Computed values

| formula | space group | system | theory | remark | maximum zone-center phonon frequency (no LO-TO splitting) [cm^-1] |
|---|---|---|---|---|---|
| CdZn₃Se₄ | R3m | at 3 GPa | PET-OMAD-S (machine-learned potential) | without LO-TO splitting | 250 |
| Y2RuTe | R-3m | - | HSE06 | without LO-TO splitting | 194 |